Simulation summary

| crystal | symmetry | system | functional | remark | result |
|---|---|---|---|---|---|
| Pb3CdSe4 | No. 123 | uniaxially strained by -4.5% along [110], zero transverse strain | PET-MAD-S 1.6 (machine-learned potential) | - | strain energy 23.48 meV per atom; axial stress under uniaxial loading (tensile positive) -6.530 GPa |
| Hf3Co2Pt2Si5 | No. 25 | - | hybrid DFT (HSE06) | - | DOS within ~0.4 eV of EF 0.326 states/eV per atom |
| BaGe7P10 | No. 1 | - | DFT (r2SCAN) | - | formation energy -0.19 eV per atom |
| FeZr2Ga2 | No. 127 | - | DFT (PBEsol) | - | mean atomic volume 17.0 Å³/atom |
| Cd2ZnS2Te | No. 156 | - | Stillinger-Weber (force field) | - | C44 29.49 GPa; Poisson's ratio (Hill) 0.293; longitudinal wave velocity of the polycrystalline aggregate 4.645 km/s; speed of sound (shear waves, polycrystal) 2.514 km/s; elastic-constant Debye temperature TD 282.9 K |
| AuCuBr6 | No. 148 | -2% biaxial strain parallel to (0001) | GAM | - | strain energy 1.441 meV per atom; mean in-plane stress σ∥ (positive = tensile) -0.276 GPa |
| IrCuO4 | No. 65 | - | DFT (PBEsol) | doubtful | Voigt–Reuss–Hill shear modulus 52.33 GPa; Hill Young's modulus EH 143.4 GPa; Poisson's ratio (Hill) 0.370; longitudinal wave velocity of the polycrystalline aggregate 5.422 km/s; speed of sound (shear waves, polycrystal) 2.461 km/s; elastic-constant Debye temperature TD 380.4 K |
| TiNi4Zn2Ge | No. 71 | - | r²SCAN+rVV10 | - | mean atomic volume 12.0 Å³/atom |
| PdAg6 | No. 166 | pressurized to 10 GPa | DFT (LDA) | - | DOS within ~0.2 eV of EF 0.260 states/eV per atom |
| CaLa2Se3 | No. 164 | - | vdW-DF3-opt2 | - | DOS within ~0.2 eV of EF 0.414 states/eV per atom |
| SrAg2Te2 | I4/mmm | - | DFT (LDA) | doubtful: it includes the strain energy of another functional's geometry | energy per atom referenced to the P-3m1 structure 37.85 meV per atom |
| Cu5S | No. 12 | - | DFT (PBEsol) | without LO-TO splitting | highest-frequency Γ mode without LO–TO splitting 229 1/cm |
| AsS2 | No. 164 | - | OFR2 | doubtful | average vF 4.622 10⁵ m/s |
| CsNa2Bi | No. 225 | - | r²SCAN0 | - | calculated minimum direct energy gap 1.594 eV |
| MgZnPb4Sn2Se4S4 | No. 6 | - | hybrid DFT (HSE06) | - | calculated band gap 0.72 eV |
| SnPt3Te8 | P-3m1 | -1% biaxial strain in the (0001) plane | rev-vdW-DF2 | - | DOS within ~0.4 eV of EF 0.418 states/eV per atom; strain energy 2.134 meV per atom; mean in-plane stress σ∥ (positive = tensile) -1.283 GPa |